Computed values

InGaZnO4 (amorphous, quench rate = 270 K/ps), O atom (bonded to 1 In, 1 Ga and 2 Zn at 1.94 to 2.25 Å), quenched sample no. 2, free of defects; LAK on r2SCAN geometries (remark: such values missed their lab check; a learned potential made the glass); quadrupole coupling C_Q of ¹⁷O: 2.86 MHz
non-crystalline In-Ga oxide of metal composition In:Ga = 3:1, O atom (bonded to 4 In at 2.11 to 2.29 Å), quenched sample no. 3, free of defects; r2SCAN with semicore states (remark: such values missed their lab check; a learned potential made the glass; the sign means little, as η is near 1); quadrupole coupling C_Q of ¹⁷O: 1.14 MHz
amorphous In-Ga-Zn oxide (In:Ga:Zn = 2:1:1), O atom (bonded to 1 In, 2 Ga and 1 Zn at 1.84 to 2.44 Å), defect-free, quenched sample 2; LAK on r2SCAN geometries (remark: such values missed their lab check; a learned potential made the glass); quadrupole coupling C_Q of ¹⁷O: -3.29 MHz
amorphous Ga2O3, O atom (bonded to 3 Ga; 2.65 Å from the defect) (the highest in coupling of 3 such) at an O vacancy holding two H (charge +2; as one H on metal and a hydroxyl; the missing O was bonded to 3 Ga; nearest metals Ga at 1.8 Å, Ga at 1.9 Å, Ga at 2.4 Å, Ga at 3.1 Å and Ga at 3.5 Å); LAK on r2SCAN geometries (remark: such values missed their lab check; a learned potential made the glass); quadrupole coupling C_Q of ¹⁷O: 4.70 MHz
amorphous phase of In-Ga-Zn-O with 1:1:4 cation stoichiometry, O atom (bonded to 2 In and 2 Zn; 2.80 Å from the defect) at an O vacancy (charge 0; the missing O was bonded to 1 Ga and 2 Zn; nearest metals Zn at 1.5 Å, Ga at 1.6 Å, Zn at 1.8 Å, Zn at 3.4 Å and In at 3.6 Å); r2SCAN (remark: such values missed their lab check; a learned potential made the glass); quadrupole coupling C_Q of ¹⁷O: 0.93 MHz; field-gradient asymmetry η: 0.57
amorphous phase of In-Ga-Zn-O with 1:1:2 cation stoichiometry, O atom (bonded to 1 Ga and 2 Zn; 3.29 Å from the defect) at an O vacancy holding one H (charge +1; as H on metal; the missing O was bonded to 2 In and 2 Zn; nearest metals In at 1.9 Å, Zn at 2.5 Å, In at 2.6 Å, Zn at 3.0 Å and Zn at 3.4 Å); LAK on r2SCAN geometries (remark: such values missed their lab check; a learned potential made the glass); quadrupole coupling C_Q of ¹⁷O: 4.27 MHz
amorphous phase of In-Ga-Zn-O with 1:2:1 cation stoichiometry, O atom (bonded to 2 Ga and 1 Zn at 1.83 to 2.03 Å), quenched sample no. 4, free of defects; HSE06 on r2SCAN geometries (remark: such values missed their lab check; a learned potential made the glass); quadrupole coupling C_Q of ¹⁷O: -5.75 MHz
amorphous phase of In-Ga-Zn-O with 1:3:6 cation stoichiometry, O atom (bonded to 1 Ga and 3 Zn; 2.85 Å from the defect) at interstitial H (charge -1; as a hydroxyl; nearest metals Zn at 2.5 Å, Ga at 2.5 Å, In at 2.6 Å, Zn at 2.6 Å and Zn at 2.9 Å); LAK on r2SCAN geometries (remark: such values missed their lab check; a learned potential made the glass; metals trap two of the electrons, and in HSE06 such forms are almost never as stable as charge +1; includes a lasting rearrangement of the glass); quadrupole coupling C_Q of ¹⁷O: -2.67 MHz
amorphous In-Ga-Zn oxide (In:Ga:Zn = 10:1:1), O atom (bonded to 2 In, 1 Ga and 1 Zn; 2.43 Å from the defect) at interstitial H (charge -1; as H on metal; nearest metals In at 1.9 Å, In at 1.9 Å, In at 2.4 Å, Zn at 2.7 Å and In at 3.0 Å); r2SCAN (remark: such values missed their lab check; a learned potential made the glass; usually not the lowest form at this charge); quadrupole coupling C_Q of ¹⁷O: 2.39 MHz; field-gradient asymmetry η: 0.74
non-crystalline In-Ga oxide of metal composition In:Ga = 1:1, O atom (bonded to 2 In and 2 Ga; 2.73 Å from the defect) at an O vacancy holding one H (charge -1; as H on metal; the missing O was bonded to 3 In and 1 Ga; nearest metals In at 2.0 Å, Ga at 2.1 Å, In at 2.2 Å, In at 2.4 Å and Ga at 3.2 Å); r2SCAN (remark: such values missed their lab check; a learned potential made the glass; it may ionize in a larger cell; metals trap two of the electrons, and in HSE06 such forms are almost never as stable as charge +1); quadrupole coupling C_Q of ¹⁷O: -1.86 MHz; field-gradient asymmetry η: 0.75
amorphous In-Zn oxide (In:Zn = 1:3), O atom (bonded to 4 Zn; 3.91 Å from the defect) at interstitial H (charge +1; as a hydroxyl; nearest metals Zn at 2.4 Å, Zn at 2.4 Å, Zn at 2.5 Å, Zn at 2.9 Å and Zn at 2.9 Å); r2SCAN (remark: such values missed their lab check; a learned potential made the glass); quadrupole coupling C_Q of ¹⁷O: 2.25 MHz; field-gradient asymmetry η: 0.47
amorphous In-Ga oxide (In:Ga = 1:2), O atom (bonded to 3 Ga; to 1 In and 3 Ga without the defect; 2.77 Å from the defect) at an O vacancy holding one H (charge -1; as H on metal; the missing O was bonded to 1 In and 3 Ga; nearest metals In at 2.0 Å, Ga at 2.1 Å, Ga at 2.2 Å, Ga at 2.4 Å and Ga at 3.2 Å); HSE06 on r2SCAN geometries (remark: such values missed their lab check; a learned potential made the glass; metals trap two of the electrons, and in HSE06 such forms are almost never as stable as charge +1); quadrupole coupling C_Q of ¹⁷O: 3.87 MHz
non-crystalline In-Zn oxide of metal composition In:Zn = 5:1, O atom (bonded to 3 In; 2.94 Å from the defect) at interstitial H (charge -1; as a hydroxyl; nearest metals In at 2.5 Å, In at 2.6 Å, In at 2.6 Å, In at 2.7 Å and In at 3.0 Å); r2SCAN (remark: such values missed their lab check; a learned potential made the glass; it may ionize in a larger cell; metals trap two of the electrons, and in HSE06 such forms are almost never as stable as charge +1; includes a lasting rearrangement of the glass); quadrupole coupling C_Q of ¹⁷O: 5.06 MHz; field-gradient asymmetry η: 0.18
amorphous In-Zn oxide (In:Zn = 1:1), O atom (bonded to 2 In and 2 Zn; 3.94 Å from the defect) at interstitial H (charge -1; as H on metal; nearest metals In at 1.8 Å, Zn at 2.3 Å, Zn at 2.6 Å, Zn at 2.7 Å and In at 3.2 Å); HSE06 on r2SCAN geometries (remark: such values missed their lab check; a learned potential made the glass; usually not the lowest form at this charge); quadrupole coupling C_Q of ¹⁷O: -1.34 MHz
amorphous In-Ga-Zn oxide (In:Ga:Zn = 1:3:2), O atom (bonded to 2 In and 1 Ga; 3.45 Å from the defect) at interstitial H (charge +1; as a hydroxyl; nearest metals Ga at 2.4 Å, In at 2.7 Å, In at 2.7 Å, Ga at 3.0 Å and Zn at 3.3 Å); r2SCAN (remark: such values missed their lab check; a learned potential made the glass; the sign means little, as η is near 1); quadrupole coupling C_Q of ¹⁷O: 3.64 MHz; field-gradient asymmetry η: 0.94
amorphous phase of In-Ga-Zn-O with 1:4:1 cation stoichiometry, O atom (bonded to 3 Ga; 2.98 Å from the defect) at an O vacancy (charge 0; the missing O was bonded to 1 In and 2 Ga; nearest metals In at 1.1 Å, Ga at 1.5 Å, Ga at 3.2 Å, Ga at 3.3 Å and Ga at 3.4 Å); r2SCAN (remark: such values missed their lab check; a learned potential made the glass; includes a lasting rearrangement of the glass); quadrupole coupling C_Q of ¹⁷O: 6.64 MHz; field-gradient asymmetry η: 0.15